Crystal	Symmetry	Case	Functional	Remark	Result
α-cristobalite SiO2(101) with 4.9 single silanols per nm²	-	reaction O-H* + O-AlCl2* → (O)2AlCl* + HCl (later ligand exchange; following O-H* + AlCl3 → O-AlCl2* + HCl; the grafted Al is bonded to one O and one OH of the surface), 1.63 nm² cell	ωB97M-V//r²SCAN+rVV10	r2SCAN+rVV10 missed its lab check on barriers; a lower path may exist	activation energy 1.32 eV; energy barrier of the reverse surface reaction, from adsorbed products 0.11 eV; overall activation energy, largest rise from any state to a later one, with desorption included 1.43 eV
reaction Sc(Me-amd)* → Sc* + Me-amd* on Al/Sc-terminated Al3Sc(111)	-	Me-amd: N,N'-dimethylacetamidinate	r²SCAN+rVV10//rev-vdW-DF2	this method puts whole depositions too far uphill	ΔEr (each adsorbed species calculated separately) 1.11 eV
Σ17 [1-10](334) STGB of an fcc gold bicrystal	-	-	DFT (r2SCAN)	a lower structure may exist; may depend on the cell's size	maximum interstitial hole radius (hole center to nearest nucleus) 2.23 angstrom
clean Ge(001)-2x1, Si top layer	-	reaction SiH3CH3(g) → SiH2CH3* + H* (dissociative adsorption) at the two atoms of one dimer (bare Si and bare Si), 2.56 nm² cell	transition-state theory on rev-vdW-DF2//r²SCAN+rVV10	r2SCAN+rVV10 missed its lab check on barriers	log10 of the reaction rate per free site in s⁻¹ from the gas at 1 Torr and 300 °C 2.6; log10 of the reaction rate per free site in s⁻¹ from the gas at 1 Torr and 400 °C 2.5; log10 of the reaction rate per free site in s⁻¹ from the gas at 1 Torr and 500 °C 2.4; log10 k (s⁻¹) for barrier crossing from the adsorbed state, 300 °C 9.3; log10 k (s⁻¹) for barrier crossing from the adsorbed state, 400 °C 9.8; log10 k (s⁻¹) for barrier crossing from the adsorbed state, 500 °C 10.1
an isolated pair of neutral C and Te atoms	-	lowest electronic state found, head-on collision, by centre-of-mass energy	scalar-relativistic r²SCAN	not checked against measurements	closest-approach distance at 1 eV 1.470 angstrom; closest-approach distance at 3 eV 1.424 angstrom; closest-approach distance at 10 eV 1.312 angstrom; closest-approach distance at 30 eV 1.141 angstrom; closest-approach distance at 100 eV 0.884 angstrom; closest-approach distance at 300 eV 0.649 angstrom
In in place of one Rh atom in the top plane of the Rh(100) surface	-	-	BEEF-vdW on rescaled rev-vdW-DF2 geometries	the same calculation in rev-vdW-DF2 missed its lab check on pure metals	ΔE for host + InH₃(g) → host with In in place of one Rh + 3/2 H₂(g) + Rh(s) -3.62 eV; E_segr from a like site at 3.7 Å depth to this site (negative if exothermic) -1.37 eV
polar Pca2₁ phase of Hf₀.₅Zr₀.₅O₂ with 18.8 cat.% Ga and compensating vacancies on 4.69% of O sites	-	stress-free, one quasi-random Hf13Zr13Ga6O61 cell	DFT (PBEsol)	-	mean static dielectric constant at fixed strain 24.3; static dielectric tensor component ε11 at fixed strain, with 1 along the long axis a 22.2; clamped static relative permittivity along b 25.5; εc at fixed strain (static, polar axis) 25.1
single Cu adatom on 1 ML pseudomorphic Nb/W(110)	-	-	DFT (PBEsol)	the same calculation in r2SCAN+rVV10 missed its lab check on metal adatoms; the added element's arrangement is assumed	adatom adsorption energy, E_ads = E(slab+atom) − E(slab) − E(atom) -3.752 eV
4H-SiC	-	H interstitial defect, 4H polytype, charge 0, spin 1/2, about C3v symmetry, nucleus: Si with 4 C at 1.88 to 1.90 Å, 3.65 Å from the atom with the most spin, mean of 3 alike	DD-PBE0 on HSE06 geometries	this charge is never the stable one	net spin within the atom's Voronoi cell 0.006 electrons
otherwise clean Ge(001)-2×1 with in-plane strain ε∥ = +1.5%	-	reaction H* + H* → H2(g) (recombinative desorption) at neighbouring atoms of two dimers in one row (Ge-H and Ge-H), 2.64 nm² cell	HSE06-D3(BJ)//r²SCAN+rVV10	not checked against measurements	reaction energy to the separated products 0.98 eV; pre-desorption reaction energy (to adsorbed products) 0.89 eV; energy required to desorb the gaseous product 0.09 eV
single interstitial Ga atom in a-In₂O₃	-	charge +3, mean over cells	DD-PBE0 on r²SCAN geometries	not checked against measurements; a learned potential made the glass	Em (10 Å, from lowest-energy site) 2.44 eV
gaseous W(CH2SiH2CH2SiH2F)F5	-	-	ωB97X-D3(BJ)	-	dipole moment 2.72 D
the gas-phase dissociative ionization e⁻ + C4H2 → CHCCC + H⁺ + 2 e⁻	-	parent molecule: butadiyne	ωB97M-V//ωB97X-D3(BJ)	-	thermochemical threshold at 0 K 18.97 eV
gaseous MoF2(NH2)⁺	-	cation of: amidodifluoromolybdenum	ωB97M-V//ωB97X-D3(BJ)	-	multiplicity of the electronic ground state 3
protolytic elimination of H₂ from SiH₂I₂ + HCl to form SiHClI₂ in the gas phase	-	-	transition-state theory with Eckart tunneling on CCSD(T)//ωB97X-D3(BJ)	the same calculation in ωB97M-V missed its lab check on rates; its basis overbinds saddles with such heavy atoms, so the barrier is probably too low	log10 of the bimolecular rate constant in cm³/(molecule·s) at 100 °C (high-pressure limit) -36.1; log10 of the bimolecular rate constant in cm³/(molecule·s) at 200 °C (high-pressure limit) -31.2; log10 of the bimolecular rate constant in cm³/(molecule·s) at 300 °C (high-pressure limit) -27.9; log10 of the bimolecular rate constant in cm³/(molecule·s) at 400 °C (high-pressure limit) -25.6
(La,Ga):Hf₀.₅Zr₀.₅O₂, tetragonal P42/nmc, 3.12% La plus 3.12% Ga cation-site substitution with compensating vacancies on 1.56% of O sites	-	stress-free, one quasi-random Hf15Zr15LaGaO63 cell	r²SCAN+rVV10	the cell is held, and may deform if free	average Z*_Born(La) 4.23 e; average Z*_Born(Hf) 5.28 e; average Z*_Born(Zr) 5.35 e; average Z*_Born(Ga) 3.26 e; average Z*_Born(O) -2.65 e
MgO	-	Cu substitutional on Mg	r²SCAN with HSE06 band edges	this method missed its lab check on levels	zero-phonon line (ZPL) for hole capture at q = -1 3.86 eV; dFC (hole capture, initial charge state -1) 1.25 eV; average phonon energy ⟨ħω⟩ for hole trapping at a defect of charge -1 67 meV; Huang–Rhys factor (lower bound) for hole capture in the -1 charge state 18.6; crossing-point barrier for nonradiative multiphonon hole capture by the center in charge state -1 1.36 eV; 300 K emission peak width (FWHM) for capture of a VBM hole by the -1 charge state 0.74 eV
Ni₅Al₃	Cmmm	r2SCAN structure, axes c < a < b	LAK	-	average Fermi velocity 4.22 ×10⁵ m/s
a free-standing (100) film of 6 cation layers cut from polar orthorhombic (Pca21) ZrO2	-	polar axis c, with 2 HF taken up on each face per 26 Å² cell	r²SCAN+rVV10	not checked against measurements	mean cation–anion bond length in cation layer 1 (numbered from the surface, average of the two faces) 2.123 angstrom; mean cation–anion bond length in cation layer 2 (numbered from the surface, average of the two faces) 2.149 angstrom; mean cation–anion bond length in cation layer 3 (numbered from the surface, average of the two faces) 2.149 angstrom
ZnO (P63mc) at a doping level of 2.6×10²¹ cm⁻³ (6.25% substitution of Zn by Ge)	-	periodic array of neutral dopants, at the undoped r2SCAN lattice, no spin-orbit coupling	DFT (r2SCAN)	not checked against measurements	shift of the lowest VBM sublevel (doped − undoped) -0.451 eV; SW of the lowest VBM sublevel 9 %; valence band edge shift due to doping (second split component from the bottom) 0.144 eV; spectral weight in the next-to-lowest level arising from valence band edge splitting 63 %
anatase TiO2	-	(101) film at 0% biaxial strain, space group I41/amd	DD-PBE0 on r²SCAN+rVV10 geometries	not checked against measurements	theoretical band-gap energy 3.50 eV
Cu	Fm-3m	Rh-C pair (Rh on Cu's site and interstitial C), 108-site supercell, 3.09 Å apart, sharing 3 host neighbours, C beside 6 Cu	PBEsol on rescaled r²SCAN geometries	not checked against measurements; may not be converged with the k-mesh	binding energy of the complex (positive if association is favoured) -0.024 eV
gaseous CBr2⁺	-	doublet, cation of: dibromomethylene	ωB97X-D3(BJ)	-	ZPVE 0.117 eV
first intermediate in the aqueous cleavage of the Si-O bond of Si(OH)2-O in the ring Si(OH)2O(SiH2O) (a cluster model of strained SiO2) by acid hydrolysis with H3O⁺	-	3 further explicit waters, etchant at 1 mol/L, associative path; at this point: adduct	B3LYP-D4/C-PCM	-	Si(central)–O(leaving) bond length 1.737 angstrom